3C-silicon carbide in F-43m, no. 216, I(C), charge state +1 / r2SCAN / off-center displacement of I: 0.00 Å